Task: estimate the DD-PBE0 on HSE06 geometries result for the Ca_{Al}–Si_{Al} complex in AlN (aluminum nitride) (charge +1, spin 1/2, about C1 symmetry, nucleus: N with 4 Al at 1.86 to 1.91 Å, 2.79 Å from the atom with the most spin).
Answer: ¹⁴N isotropic hyperfine coupling constant 3.66 MHz, ¹⁴N anisotropic hyperfine constant b (A∥ = a + 2b) 3.52 MHz, ¹⁴N nuclear quadrupole coupling constant -0.10 MHz and site spin magnetisation (Voronoi-cell integration) 0.061 electrons